DFT results

PrAsO (Imm2)
functional: r²SCAN
shear modulus μ: 35 GPa
Young's modulus: 92 GPa

GdZnGe (P63/mmc)
functional: r2SCAN+rVV10
largest site-resolved magnetic moment: 7.11 μ_B
net magnetization: 0.00 T
Fermi-level spin polarization magnitude: 0.00 %
energy gain of the FM state over the most stable alternative spin configuration: -9 meV per magnetic atom

NbCoB3 (Cmcm), (131)-oriented surface
functional: r²SCAN
adsorption energy of the undissociated CH4 molecule with the r²SCAN meta-GGA: -0.17 eV

ZnIn2SnP4 (I-4), (213) surface
functional: r2SCAN+rVV10
surface formation energy: 1.04 J/m²

Li3Ni2In3 (R3m)
functional: r²SCAN
volume: 15.5 Å³/atom

Y3As2Te (P-3m1)
functional: r²SCAN
bulk elastic modulus: 75 GPa

Cu10Hg3Zn2Sn5S20 (C2), phosphorus at an interstitial site (P_{i})
functional: r2SCAN, against HSE06's band edges
position of the defect's donor level below E_CBM: 0.24 eV
depth ΔE of the deepest defect level from the closer of E_c and E_v: 0.24 eV

CsLaZnTe3 (Cmcm), (100)-oriented surface, atoms: as cut
functional: HSE06, as a correction to r2SCAN+rVV10
HSE06 ionisation potential (IP): 4.74 eV
electron affinity χ calculated with HSE06: 2.62 eV

Ga2SiSe (I-42d)
functional: HSE
calculated E_g: 1.78 eV

Ba4Ir3O10 (Cmce)
functional: r²SCAN
elongation of the equilibrium crystal habit: 1.02
flatness of the minimum-surface-energy crystal shape: 1.233
surface area fraction of the dominant form on the equilibrium crystal shape: 38 %
weighted surface energy of the Wulff shape: 0.87 J/m²
ΔE_f (5 nm particle): -1.866 eV per atom
particle sphericity from the Wulff construction: 0.93

LaHfSbO6 (P312)
functional: r²SCAN
ion-clamped dielectric constant (r²SCAN): 3.81

V4Si4O13 (P-1)
functional: r2SCAN+U
volume: 11.2 Å³/atom